Simulation summary

compound & symmetry & method & remark & result \\
\hline
BaAuSi2P3 & P21/m & r2SCAN & - & volume 23.6 Å³/atom \\
W$_{3}$IrO$_{8}$ & Immm, no. 71 & optB86b-vdW & doubtful: it includes the strain energy of another functional's geometry & energy of mixing from IrO2 and WO2 in the P42/mnm structure 16.13 meV/atom \\